HfTi2Fe3Ir2RhGa3 (space group Cm) was studied in HSE, where its ΔE_mix vs. Imm2 HfTi2Fe3Rh3Ga3 and Imm2 HfTi2Fe3Ir3Ga3 equals 1.270 meV/atom.

Ga3Rh2IrFe3Ti2Hf (space group Cm) was studied in HSE, where its ΔE_mix vs. Imm2 HfTi2Fe3Rh3Ga3 and Imm2 HfTi2Fe3Ir3Ga3 equals -1.297 meV/atom.